[a mean-field microkinetic model on RPBE//rev-vdW-DF2 (worse than guessing on published processes)] thermal ALD of Ni2Al3 on Al-terminated Ni2Al3(10-11) using Ni(iPr-amd)2 followed by AlH(CH3)2, doses: 10 Pa for 2 s then 100 Pa for 10 s, with 5 s purges, iPr-amd: N,N'-diisopropylacetamidinate (remark: this model missed its lab check; the precursor already loosens a ligand as it lands; the model has no sink for the precursor's carbon, so any that stays limits growth; the cycles deposit an excess of the co-reactant's metal, with solid AlN favoured; the co-reactant alone keeps depositing its own metal; not yet steady): net Al growth per cycle (200 °C) = 5100 atoms/nm², net Ni growth per cycle (200 °C) = 0.00 atoms/nm²